First-principles data

Compound & System & Theory & Remark & Reaction barrier with respect to the adsorbed reactant [eV] & Transition state energy with respect to the separated reactants [eV] & Backward reaction barrier [eV] & Overall barrier (largest rise from any state to a later one) [eV] \\
\hline
α-quartz SiO$_{2}$(0001) at an F density of 9.7 per nm² & etch step (*O)2SiF2 + Cl2(g) → (*O)SiClF2 + *OCl (Cl2 breaking the Si-O back bond), in-plane supercell area: 1.44 nm2 & ωB97M-V//r2SCAN+rVV10 & r2SCAN+rVV10 missed its lab check on barriers; a lower path may exist & 3.28 & 3.08 & 1.22 & 3.28 \\